Simulation summary

Compound  Space group  Theory  Remark  Mixing energy relative to Rh₂CoNiAl₄ and Rh₂CoNiTi₄ in the P4/mmm structure [meV/atom]
Rh₂CoNiTi₃Al  Amm2  LDA  doubtful: it includes the strain energy of another functional's geometry  -9.125